CaBaSb in No. 129 by r2SCAN+SOC → average DOS within approximately ±0.4 eV of the Fermi level 1.119 states/eV per atom
Ga$_5$Sr (11$\bar{2}$0) in No. 191, 11.4 Å film by HSE06 hybrid DFT → WF 3.31 eV
Al$_5$GaInP$_7$ in No. 160, P$_\text{Al}^{×}$ (site 3 of 5), 42-atom cell, from the pure elements by HSE06 hybrid DFT (remark: doubtful: it includes the strain energy of another functional's geometry) → defect formation enthalpy ΔH$_f$ 3.62 eV
ScRuPtSn in I-4m2, (100) surface, 10.7 Å film by r2SCAN meta-GGA → average nearest-neighbor distance 2.715 Å, z$_{max}$ − z$_{min}$ of the slab's atomic positions 9.168 Å, minimum atomic pair distance r$_{min}$ 2.581 Å
Zn$_3$AuPt$_2$Y$_3$ in No. 189 by DFT (PBEsol) → K$_0$ 109 GPa
β-NaFeO2-type magnesium silicon nitride, vanadium on the Si site, 1 in 8 by DFT (PBEsol) → substitution energy 1.96 eV
Nb$_5$TaAs$_2$P$_4$ in No. 8, O$_\text{i}^{×}$, 36-atom cell by DFT (PBEsol) → average DOS within approximately ±0.4 eV of the Fermi level 0.262 states/eV per atom
Pt2Cu5Zn in Pbam, Mn substituting for Cu (site 3 of 3), 1 in 20 by HSE06 hybrid DFT (remark: doubtful: it includes the strain energy of another functional's geometry) → substitution energy -0.49 eV
W$_6$Se$_3$S in No. 38 by HSE06 hybrid DFT (remark: doubtful: it includes the strain energy of another functional's geometry) → W$_3$S$_2$–W$_3$Se$_2$ mixing energy (I4/mmm endmembers as reference) 44.59 meV atom⁻¹
Zn$_4$Cu$_2$Y$_3$ in No. 12 by HSE03 → average DOS within approximately ±0.2 eV of the Fermi level 0.707 states/eV per atom
BaSrCaRuO6 in F-43m by PBEsol+SOC (remark: not the ground state; doubtful: it includes the strain energy of another functional's geometry) → Ba$_2$CaRuO$_6$–Sr$_2$CaRuO$_6$ mixing energy (Fm$\bar{3}$m endmembers as reference) 2.149 meV atom⁻¹
Zr$_6$N$_2$O (0 0 1) in No. 58, 9.7 Å film by HSE06 hybrid DFT → average DOS within approximately ±0.2 eV of the Fermi level 0.523 states/eV per atom
ordered WS0.5Se0.5Te in No. 156, Se_S⁰, 24-atom cell by HSE06 hybrid DFT → calculated widest gap in the density of states around E$_F$ 0.611 eV, calculated HOMO-LUMO gap 0.611 eV
In3AlP3Sb in Pm, As substituting for Sb, 1 in 4 by DFT (PBEsol) → substitution energy -0.67 eV
RuWGe$_2$ in No. 225 by HSE06 hybrid DFT → calculated band gap 0.00 eV
MnTi$_4$Se$_8$ in No. 166, Sn$_\text{Ti}$ (site 2 of 2), 1 in 16 by DFT (PBEsol) → maximum atom-resolved spin moment 4.035 μ_B
ZrAg5 in C2/m by SOGGA11 → average DOS within approximately ±0.4 eV of the Fermi level 0.448 states/eV per atom
RhCoAs$_2$ in No. 31 by r2SCAN meta-GGA → atomic volume 14.5 Å^3/atom
PtHfS$_3$Se in No. 6 by HSE06+D3 → atomic volume 21.6 Å^3/atom
PbKP (11$\bar{2}$0) in No. 186, 8.3 Å film by r2SCAN meta-GGA → γ$_{surf}$ 0.48 J m-2
BeP$_2$ (beryllium diphosphide) in No. 92 by HSE06 hybrid DFT → a 4.781 Å, unit cell dimension c 17.09 Å, mass per unit volume 2.412 g/cc, average nearest-neighbor distance 2.152 Å, minimum atomic pair distance r$_{min}$ 2.152 Å [experiment: BeP2 (phase not stated): density 2.49 g/cm³]
HT-PtTiGe (0 1 0), 3.9 Å film by r2SCAN+SOC → calculated band gap 0.00 eV
Ga$_3$Fe$_2$ (0001) in No. 164, 4.9 Å film by HSE06 hybrid DFT (remark: doubtful: it includes the strain energy of another functional's geometry) → γ$_{surf}$ 1.60 J m-2
Zn$_2$Au$_2$Ti (0 0 1) in No. 63, 8.6 Å film by HSEsol → average DOS within approximately ±0.2 eV of the Fermi level 0.445 states/eV per atom